r2SCAN run on Ru-substituting Mg at the [001] symmetric tilt Σ5 (310) grain boundary in CsCl-type RuAl, 1 solute atom per 0.84 nm² (remark: not checked against measurements) finished: energy of the solute at its most stable segregation site minus that on a substitutional site in bulk RuAl = -1.07 eV